- Nb2Se9 (#2), selenium vacancy defect, Wyck. 2i, x/a = 0.23, y/b = 0.43, z/c = 0.09: r²SCAN+rVV10 with HSE06 band edges (remark: further charges may be stable; From another starting structure this defect rearranged the whole cell, so a lower form exists, its energies are upper limits, and its levels may be wrong) zero phonon line (hole capture at charge -2) 0.90 eV, relaxation energy (hole capture at charge -2) 0.31 eV, mean phonon energy (hole capture at charge -2) 12 meV, classical barrier to nonradiative capture (hole capture at charge -2) 0.28 eV, emission peak if radiative (hole capture at charge -2) 0.59 eV, emission width at 300 K (hole capture at charge -2) 0.30 eV
- fluorite PuO2, (331) facet, top layer O, then Pu: DFT-r2SCAN tensile surface stress averaged over directions 2.0 N/m
- Ga4TiO8 (C2/m), Nb on Ti's site: r²SCAN with HSE06 band edges (remark: further charges may be stable) emission width at 300 K (hole capture at charge 0) 0.64 eV
- ordered Sr0.5Ca1.5Sn (#26), (011) facet, top layer CaSn, then Sr, from the bulk band edges: DFT-HSE06 ionization potential 3.24 eV